DFT results

We ran PBEsol on the (111)/(110) interphase boundary between fcc copper and Os<sub>2</sub>Al<sub>3</sub>-structure Ru<sub>2</sub>Al<sub>3</sub> (listed from the bottom up, matched at 12:2 surface cells, strained by up to 2.6%, each crystal's close-packed rows turned from the last one's by 11°) (remark: the same calculation in r2SCAN missed its lab check; an idealized interface) and found that its interfacial work of adhesion, Ru<sub>2</sub>Al<sub>3</sub> overlayer on Cu is 3.17 J/m^2.